Within r2SCAN+rVV10, Sr2MgBiSb in Cmc21 is found to have an average Bader volume of Sr of 22.0 Å³, an average Bader volume of Mg of 8.5 Å³, an average Bader volume of Bi of 64.1 Å³ and an average Bader volume of Sb of 54.9 Å³.
Within r2SCAN+rVV10, BaBe2SnCl8 in R-3 is found to have an energy above the convex hull of 22 meV/atom, a crystal binding energy relative to isolated atoms of 3.90 eV/atom, a density of 3.25 g/cm³ and a formation energy E_f calculated with spin–orbit coupling (SOC) of -1.898 eV/atom.
Mg2Ga5 intermetallic in C2/m was studied in r2SCAN, where its Vzz at the Mg nucleus equals -0.16 ×10²¹ V/m², its magnesium electric field gradient (EFG) asymmetry parameter equals 0.62, its Mg quadrupolar coupling constant CQ (absolute value) equals 0.760 MHz and its highest Mg NQR frequency equals 0.214 MHz.
Within r2SCAN, CaY2Ag3 in P4/mmm is found to have an unscreened plasma energy of the conduction electrons of 4.85 eV, a smallest principal Drude plasma energy ħω_p of 4.41 eV, a position of the lowest plasmon resonance of 11.20 eV, a −Re(ε)/Im(ε) at a wavelength of 633 nm of 0.88, a solar absorptivity of the opaque material of 36 % and a visible light transmittance of a 10 nm film of 56 %.
Within r2SCAN, HfNb2Ir intermetallic in F-43m is found to have a number of electrons in occupied 5d states per Hf atom of 3.0, a Hf 5d-band center vs. EF (occupied states) of -2.30 eV, a number of electrons in occupied 4d states per Nb atom of 4.3, a Nb 4d-band center vs. EF (occupied states) of -1.91 eV, a number of electrons in occupied 5d states per Ir atom of 7.8 and an Ir 5d-band center vs. EF (occupied states) of -3.45 eV.
Within r2SCAN, ScFe2BP in I4mm is found to have a mean Fe spin moment together with the spin it induces in its surroundings of 2.37 μB.
Within r2SCAN, the barium palladium arsenide BaPd2As2 in P2_1/m is found to have a mean Bader charge on barium atoms of 1.30 e, a mean Bader charge on palladium atoms of -0.31 e and a mean Bader charge on arsenic atoms of -0.34 e.
Within r2SCAN, the 197Au nuclear gamma resonance (NGR) spectrum of CaLaAu2 intermetallic in Fm-3m is found to have a gold quadrupole splitting Δ of 0.00 mm/s.
Within r2SCAN+rVV10, Sr2CaLaTe4 in P2/m is found to have an average Bader volume of Sr of 20.4 Å³, an average Bader volume of Ca of 15.2 Å³, an average Bader volume of La of 24.6 Å³ and an average Bader volume of Te of 49.2 Å³.
Within r2SCAN, V4Rh3Pt intermetallic in Pmma is found to have an atomic volume of 13.8 Å³ per atom.
Within r2SCAN, the silver indium sulfide Ag2InS3 in Fdd2 is found to have a number of electrons in occupied 4d states per Ag atom of 9.7, an Ag 4d-band center vs. EF (occupied states) of -3.42 eV, a number of electrons in occupied 5s states per In atom of 1.0, an In 5s-band center vs. EF (occupied states) of -6.59 eV, a number of electrons in occupied 5p states per In atom of 1.5 and a number of electrons in occupied 3p states per S atom of 4.8.
Within r2SCAN, Sr2PtCuGa4 intermetallic in Amm2 is found to have an atomic volume of 21.3 Å³ per atom.
the cesium cobalt rhenium oxide CsCoRe2O8 in C2/m was studied in r2SCAN+U, where its atomic volume equals 19.1 Å³ per atom.
the scandium selenide Sc5Se7 in C2/m was studied in r2SCAN, where its number of electrons in occupied 3d states per Sc atom equals 1.7, its number of electrons in occupied 4p states per Se atom equals 4.8 and its Se 4p-band center vs. EF (occupied states) equals -4.06 eV.
Y4SiS3 in Pm-3m was studied in r2SCAN, where its number of electrons in occupied 4d states per Y atom equals 2.1, its number of electrons in occupied 3p states per Si atom equals 3.2, its Si 3p-band center vs. EF (occupied states) equals -2.11 eV, its number of electrons in occupied 3p states per S atom equals 4.7 and its S 3p-band center vs. EF (occupied states) equals -5.21 eV.
Bi2MnScO6 in C2/c was studied in r2SCAN+U, where its average Bader volume of Bi equals 18.6 Å³, its average Bader volume of Mn equals 8.1 Å³, its average Bader volume of Sc equals 8.4 Å³ and its average Bader volume of O equals 12.8 Å³.